Calculated properties

| Crystal | Space group | Functional | Wire-grid extinction ratio at 365 nm [dB] | Wire-grid transmittance at 365 nm [%] |
|---|---|---|---|---|
| Y2Zn17 | R-3m, rhombohedral | Meep, on r2SCAN | 32.8 | 73 |